Simulation summary

With MVS, we obtain for hexagonal Nb2GaN [#194] an electronic DOS in a window of about ±0.4 eV centered on the Fermi energy of 0.445 states/eV per atom.
Calculations on trigonal Ni2AgTe3 [#164] with DFT (LDA) yield an electronic DOS in a window of about ±0.4 eV centered on the Fermi energy of 0.408 states/eV per atom.
With DFT-r2SCAN, we obtain for a neutral Ca vacancy in Ca2Zn7Ga [P-4m2] (30-atom cell) an electronic DOS in a window of about ±0.4 eV centered on the Fermi energy of 0.396 states/eV per atom.
Calculations on trigonal Ta3Nb5C6Si2 [#156] with DFT-PBEsol (remark: doubtful) yield an electronic DOS in a window of about ±0.4 eV centered on the Fermi energy of 0.405 states/eV per atom.
With v2-sregTM, we obtain for La on the Sr site in cubic Sr2TiTaO6 [#225] (1 in every 8 substituted) an electronic DOS in a window of about ±0.4 eV centered on the Fermi energy of 0.247 states/eV per atom.
Calculations on Nb on the Mo site (next to 2 V and 6 W) in orthorhombic VW5Mo6 [#71] (1 in every 12 substituted) with DFT-HSE06 yield an electronic DOS in a window of about ±0.4 eV centered on the Fermi energy of 0.365 states/eV per atom.
Calculations on a neutral Rh vacancy (12-fold site) in YRh3P [I4mm] (25-atom cell) with DFT-HSE06 (remark: doubtful: the average over energy may be far from the value at the Fermi level itself, and can even change the other way) yield an electronic DOS in a window of about ±0.4 eV centered on the Fermi energy of 0.368 states/eV per atom.
With DFT-HSE06, we obtain for C substituting for N in Zr4GaPN2 [P-6m2] (1 in 8) an electronic DOS in a window of about ±0.4 eV centered on the Fermi energy of 0.218 states/eV per atom.
Calculations on orthorhombic SrAuAg [#62] with DFT-r2SCAN yield an electronic DOS in a window of about ±0.4 eV centered on the Fermi energy of 0.321 states/eV per atom.
Calculations on Lu on the Hf site in trigonal HfVS4 [#164] (1 in every 6 substituted) with rVV10 yield an electronic DOS in a window of about ±0.4 eV centered on the Fermi energy of 0.510 states/eV per atom, a spin polarization near EF of 69.38 %, a total magnetization of the cell of 6.071 μB and a maximum atom-resolved spin moment of 1.130 μB.
With DFT-r2SCAN, we obtain for Rh3PtGa2 [P2/m] an electronic DOS in a window of about ±0.4 eV centered on the Fermi energy of 0.663 states/eV per atom.
With DFT-PBEsol, we obtain for B substituting for C (next to 4 Nb and 1 Ta) in TaNbC2 [P-3m1] (1 in 16) (remark: doubtful) an electronic DOS in a window of about ±0.4 eV centered on the Fermi energy of 0.376 states/eV per atom.